First-principles data

Within r2SCAN+U, SrMoO3 (space group C2/m) is found to have a density of 5.99 g/cm³ and an energy above competing phases of 9 meV/atom. When SrMoO3 (perovskite, Pm-3m) is measured, the density is 6.12 g/cm³ (from unit-cell volume).
Within r2SCAN, Mo2Co3Si (space group P63/mmc) is found to have a density of 9.23 g/cm³, an energy above competing phases of 28 meV/atom, a cohesive energy of 5.20 eV/atom and a states at Fermi level of 1.00 per eV per atom.
Within r2SCAN, Cu3W2O8 (space group P-1) is found to have a density of 7.44 g/cm³, an energy above competing phases of 18 meV/atom and a cohesive energy of 5.52 eV/atom.
Within BEEF-vdW, YPt (space group P6_3/mmc, #194) is found to have a density of 9.75 g/cm³, an energy above competing phases of 85 meV/atom and a states at Fermi level of 0.44 per eV per atom.
Mg3Se2S (space group P-3m1, #164) was studied in r2SCAN+rVV10, where its density equals 3.76 g/cm³, its energy above competing phases equals 11 meV/atom and its cohesive energy equals 3.86 eV/atom.
Within r2SCAN+rVV10, TlNbF6 (space group R-3) is found to have a density of 5.54 g/cm³, an energy above competing phases of -46 meV/atom and a cohesive energy of 4.92 eV/atom.
Ba2BiO2(PO4) (space group Cmc21) was studied in r2SCAN, where its density equals 5.58 g/cm³, its energy above competing phases equals 52 meV/atom and its cohesive energy equals 5.32 eV/atom.
Within PBEsol, Li2ZnF4 (space group Fd-3m) is found to have a density of 3.61 g/cm³ and an energy above competing phases of 14 meV/atom.
Within r2SCAN, Ba6In2O9 (space group I4/m, #87) is found to have a density of 6.02 g/cm³, an energy above competing phases of 15 meV/atom and a cohesive energy of 5.03 eV/atom.
Zr5AsP3 (space group Cm, #8) was studied in r2SCAN, where its density equals 5.70 g/cm³, its energy above competing phases equals 155 meV/atom, its cohesive energy equals 5.89 eV/atom and its states at Fermi level equals 0.48 per eV per atom.
Within r2SCAN, Co2Ni4Pt3 (space group C2/m, #12) is found to have a density of 13.98 g/cm³, an energy above competing phases of 25 meV/atom, a cohesive energy of 5.08 eV/atom and a states at Fermi level of 0.86 per eV per atom.
La2CoGaO6 (space group R-3, #148) was studied in r2SCAN+U, where its density equals 7.34 g/cm³ and its energy above competing phases equals -3 meV/atom.
monocalcium silicate (space group C2/c, #15) was studied in r2SCAN, where its density equals 3.09 g/cm³, its energy above competing phases equals 41 meV/atom and its cohesive energy equals 6.29 eV/atom. Measurements on CaSiO3 (phase not stated) find a density of 2.9 g/cm³.
NbWC2 (space group P6_3/mmc, #194) was studied in r2SCAN, where its density equals 11.62 g/cm³, its cohesive energy equals 7.59 eV/atom and its states at Fermi level equals 0.494 per eV per atom.
Within r2SCAN+rVV10, Hg2TeS (space group R3m) is found to have a density of 7.74 g/cm³, an energy above competing phases of 66 meV/atom, a cohesive energy of 1.88 eV/atom and a states at Fermi level of 0.05 per eV per atom.
Within r2SCAN, ZrVGe (space group I4/mmm) is found to have a density of 6.94 g/cm³, an energy above competing phases of -87 meV/atom, a cohesive energy of 5.50 eV/atom and a states at Fermi level of 0.34 per eV per atom.
Within r2SCAN, Nb3SeS4 (space group R3m, #160) is found to have a density of 5.15 g/cm³, an energy above competing phases of 1 meV/atom, a cohesive energy of 5.47 eV/atom and a states at Fermi level of 0.40 per eV per atom.
Within r2SCAN, ZnAl2SnN4 (space group Pc) is found to have a density of 5.16 g/cm³ and a cohesive energy of 4.74 eV/atom.
Within r2SCAN, Mg2Ni9O13 (space group Cm, #8) is found to have a density of 5.97 g/cm³, an energy above competing phases of 74 meV/atom, a cohesive energy of 4.81 eV/atom and a states at Fermi level of 0.17 per eV per atom.
ThNiGe (space group P6_3/mmc, #194) was studied in r2SCAN, where its density equals 10.05 g/cm³, its energy above competing phases equals -57 meV/atom, its cohesive energy equals 5.63 eV/atom and its states at Fermi level equals 0.41 per eV per atom.
RaLa24As23 (space group I422, #97) was studied in r2SCAN, where its density equals 6.74 g/cm³, its energy above competing phases equals 322 meV/atom, its cohesive energy equals 4.81 eV/atom and its states at Fermi level equals 0.35 per eV per atom.
Within r2SCAN, Cu2PdPt2O5 (space group Cccm, #66) is found to have a density of 9.81 g/cm³ and a cohesive energy of 4.38 eV/atom.
NiTc2O8 (space group C2/m, #12) was studied in r2SCAN+U+rVV10, where its density equals 4.04 g/cm³ and its energy above competing phases equals -96 meV/atom.
DyCo2In (space group Pmma, #51) was studied in r2SCAN, where its density equals 9.12 g/cm³, its energy above competing phases equals 9 meV/atom and its states at Fermi level equals 0.55 per eV per atom.